DFT results

Pd₂CdIn₂ (space group P-3m1), (01-11) surface / RPBE (remark: on (01−11), S next to In and Pd, H to Pd) / RPBE energy of H₂S fragments coadsorbed on neighboring sites: -0.37 eV
YPd₂Ga (space group Pnma), (101) surface / RPBE (remark: on (101), next to Pd and Y) / RPBE energy of H₂S fragments coadsorbed on neighboring sites: -1.73 eV